Calculations on vacancy-mediated migration of Mg in Ni$_{2}$Si (Pnma, No. 62) (on Ni's site, paired with a vacancy of Ni, axes b < a < c) with optB86b-vdW on r2SCAN geometries (remark: not checked against measurements; activation energies built on it missed their lab check) yield a migration barrier (along [100]) of 1.48 eV, a upper bound on the migration barrier (within the (001) plane) of 1.56 eV, a upper bound on the migration barrier (in all three dimensions) of 1.82 eV and a top of the highest hop in which the guest moves (above the lowest guest-vacancy pair) of 1.34 eV.
Calculations on Mn hopping between interstitial positions in MoSi$_{2}$ (I4/mmm, No. 139) with RPBE on r2SCAN geometries (remark: not checked against measurements; a lower path may be missing) yield a migration barrier (within the (001) plane) of 2.01 eV.
With RPBE, we obtain for diffusion of the pair of substitutional W and a vacancy on Si sites in bulk C54 TiSi2 (remark: not checked against measurements) a migration barrier of 0.90 eV.
Calculations on vacancy-mediated migration of Mn in Ni$_{3}$Si (Pm$\bar{3}$m, No. 221) (on Ni's site, paired with a vacancy of Ni) with r2SCAN meta-GGA (remark: not checked against measurements; an upper bound; activation energies built on it missed their lab check) yield a migration barrier (in all three dimensions) of 1.17 eV and a top of the highest hop in which the guest moves (above the lowest guest-vacancy pair) of 0.74 eV.
Calculations on Sb migration by the vacancy mechanism in RuAl (Pm-3m) (on Al's site, paired with a vacancy of Al) with PBEsol on r2SCAN geometries (remark: not checked against measurements; a structure wasn't relaxed in its final electronic state; activation energies built on it missed their lab check) yield a migration barrier (in all three dimensions) of 3.42 eV and a top of the highest hop in which the guest moves (above the lowest guest-vacancy pair) of 3.42 eV.
With PBEsol on r2SCAN geometries, we obtain for Be hopping between interstitial positions in NbC (Fm$\bar{3}$m, No. 225) (remark: not checked against measurements; the ideal crystal is unstable in this method) a migration barrier (in all three dimensions) of 2.26 eV and a solution energy at the highest saddle (against bulk Be) of 5.06 eV.
With r2SCAN meta-GGA, we obtain for vacancy-mediated migration of Mo in TaN (P$\bar{6}$2m, No. 189) (on Ta's site, paired with a vacancy of Ta) (remark: not checked against measurements; activation energies built on it missed their lab check) a migration barrier (within the (001) plane) of 4.36 eV, a upper bound on the migration barrier (in all three dimensions) of 5.49 eV and a top of the highest hop in which the guest moves (above the lowest guest-vacancy pair) of 3.65 eV.
Calculations on diffusion of the pair of substitutional Si and a vacancy on Al sites along the coincidence interface of Al3Sc(111) with O-terminated α-quartz SiO2(0001) (matched at 3:4 surface cells, rotated by 30°, SiO2 strained by 1.7% and 1.7%) with DFT (PBEsol) (remark: the same calculation in r2SCAN missed its lab check; an idealized interface; a lower structure may exist) yield a migration barrier (along [10-1]) of 2.19 eV, a migration barrier (along [-12-1]) of 2.19 eV, a migration barrier in the easiest direction minus the bulk's of 1.13 eV and a migration barrier in the easiest direction minus the bulk's, plus the segregation energy of -0.68 eV.
With RPBE on r2SCAN geometries, we obtain for vacancy-mediated migration of vanadium in RuSi (Pm$\bar{3}$m, No. 221) (on Ru's site, paired with a vacancy of Ru) (remark: not checked against measurements; an upper bound; activation energies built on it missed their lab check) a migration barrier (in all three dimensions) of 3.00 eV and a top of the highest hop in which the guest moves (above the lowest guest-vacancy pair) of 2.27 eV.
Calculations on vacancy-mediated migration of Sb in Ni$_{2}$Al$_{3}$ (P$\bar{3}$m1, No. 164) (starting from Sb on Ni's site and a vacancy of Ni, whose lowest pair has Sb moved to Al's site) with optB86b-vdW on r2SCAN geometries (remark: not checked against measurements; an upper bound; activation energies built on it missed their lab check) yield a migration barrier (within the (001) plane) of 2.55 eV, a upper bound on the migration barrier (in all three dimensions) of 2.78 eV and a top of the highest hop in which the guest moves (above the lowest guest-vacancy pair) of 2.17 eV.
Calculations on vacancy-mediated migration of In in TaB$_{2}$ (P6/mmm, No. 191) (on Ta's site, paired with a vacancy of Ta) with optB86b-vdW on r2SCAN geometries (remark: not checked against measurements; activation energies built on it missed their lab check) yield a migration barrier (within the (001) plane) of 5.55 eV, a upper bound on the migration barrier (in all three dimensions) of 7.93 eV and a top of the highest hop in which the guest moves (above the lowest guest-vacancy pair) of 0.76 eV.
With PBEsol on r2SCAN geometries, we obtain for Zn hopping between interstitial positions in Ta$_{2}$N (P$\bar{3}$1m, No. 162) (remark: not checked against measurements) a migration barrier (within the (001) plane) of 1.42 eV, a migration barrier (in all three dimensions) of 3.06 eV, a solution energy at the highest saddle (against bulk Zn) of 6.91 eV, an energy of the true interstitial above the lowest form, where it takes a host atom's site of 0.00 eV and a migration barrier as a true interstitial, never resting on a host atom's site of 1.42 eV.